r²SCAN run on Sr14Al8Ge3 [R-3, no. 148], (0001) face, terminated by half a layer of Sr over Al finished: isotropic part of the surface stress tensor (positive for tension) = 0.8 N/m
r²SCAN run on La2CoIrO6 [P21/c, no. 14], (010) face, terminated by half a layer of O over half a layer of O and La finished: isotropic part of the surface stress tensor (positive for tension) = -0.2 N/m
r²SCAN+rVV10 with HSE06 band edges run on InSbS3 [Pnma, no. 62], hydrogen interstitial, in the growth that favours it most finished: formation energy (EF = Eg/2) = 0.68 eV
HSE06 run on ordered Hf0.25Ti0.75O2 [P-1, no. 2], substitutional chromium on the hafnium site finished: (+2/+1) CTL above the VBM = 0.49 eV, (+2/+1) CTL below the CBM = 3.57 eV, (+1/0) CTL above the VBM = 0.85 eV, donor ionization energy (+1/0) = 3.21 eV, acceptor ionization energy (0/-1) = 1.59 eV, (0/-1) CTL below the CBM = 2.47 eV
r²SCAN run on Ba3W2O9 [R-3c, no. 167], neutral tungsten-site vacancy, W-rich finished: change in total magnetic moment = 0.0 μB
r²SCAN+rVV10 with HSE06 band edges run on Ba13Sn8Si6As22 [I-42m, no. 121], substitutional aluminum on the silicon site, site 8i at 0.08 0.08 0.6 finished: acceptor ionization energy (0/-1) = 0.03 eV, (0/-1) CTL below the CBM = 1.15 eV
r²SCAN with HSE06 band edges run on rock-salt MgS [Fm-3m, no. 225], substitutional oxygen on the sulfur site finished: number of unpaired electrons in the +1 charge state = 1, number of unpaired electrons in the 0 charge state = 0.00
r²SCAN run on YSc6Zr [P-6m2, no. 187], (10-10) face, terminated by 2 Sc over YSc and, on the other side, terminated by 2 Sc over ScZr finished: surface energy averaged over both terminations = 1.29 J/m^2, isotropic part of the mean tensile surface stress = 0.3 N/m
HSE06 run on monoclinic HfO2, pair made of substitutional calcium on the hafnium site and substitutional silicon on the hafnium site (remark: some electrons of Ca_Hf–Si_Hf(-3) may be the host's own) finished: (-2/-3) CTL above the VBM = 5.22 eV, (-2/-3) CTL below the CBM = 0.47 eV
r²SCAN run on Ba3(BO3)As [P63/mmc, no. 194], (0001) face, terminated by half a layer of As over Ba finished: As surface-atom displacement along the outward normal, referenced to the slab center = -0.34 Å
HSE06 run on 3C-SiC [F-43m, no. 216], pair made of antisite carbon on the silicon sublattice and substitutional phosphorus on the silicon site finished: binding energy Eb (energy released on pairing) for C_Si⁰ + P_Si⁺¹ ⇌ (C_Si-P_Si)⁺¹ = 0.00 eV
HSE06 run on Sc2S3 [R-3, no. 148], (0001) face, terminated by half a layer of Sc over 3 S, from the bulk band edges finished: EA = 2.32 eV